First-principles data

formula; system; functional; remark; binding energy of the two layers [J/m²]
Bi2S3; sheet, two layers, parallel, S over Bi; PBE+D3(BJ); -; 0.311
Bi2Te3; sheet, two layers, parallel, Te over Te; r2SCAN+rVV10; -; 0.160
zirconium disulfide (ZrS₂); two-dimensional (2D) nanosheet, two layers, parallel, S over Zr; DFT (LDA); -; 0.226
SnSSe; sheet, two layers, parallel, S over S; PET-OMAD-S+D3(BJ) (machine-learned potential); -; 0.504
lead(II) iodide (PbI₂); two-dimensional (2D) nanosheet, two layers, parallel, I over I; PET-OMAD-S+D3(BJ) (machine-learned potential); -; 0.219
InSbSe2Te; sheet, two layers, parallel, Te over In; PBE+D3(BJ); -; 0.385
platinum diselenide (PtSe₂); two-dimensional (2D) nanosheet, two layers, turned 180°, Se over a deeper Se; PET-OMat-S+D3(BJ) (machine-learned potential); -; 0.541
SnBiSbS₄; two-dimensional (2D) nanosheet, two layers, turned 180°, S over a deeper S; DFT (LDA); -; 0.287
GeBi2SeTe3; sheet, two layers, parallel, Se over Bi; HSE03; doubtful: it includes the strain energy of another functional's geometry; -0.018
carbon (C); two-dimensional (2D) nanosheet, two layers, parallel, C over C; SCC-DFTB+LJ (tight binding); doubtful: it includes the strain energy of another functional's geometry; 0.441
ZrSSe; two-dimensional (2D) nanosheet, two layers, parallel, Se over Zr; DFT (LDA); -; 0.159
indium monoselenide (InSe); two-dimensional (2D) nanosheet, two layers, parallel, Se over a hollow; PBE+D3(BJ); -; 0.296
ScBiSe₂Te; two-dimensional (2D) nanosheet, two layers, turned 180°, Te over Sc; PBE+D3(BJ); -; 0.363
SnZnTe2; sheet, two layers, turned 180°, Te over Te; PET-OMat-S+D3(BJ) (machine-learned potential); -; 0.229
ScGe₂SbS₅; two-dimensional (2D) nanosheet, two layers, parallel, S over Sc; r2SCAN+rVV10; -; 0.280
WSSe; sheet, two layers, parallel, Se over a hollow; vdW-DF; -; 0.306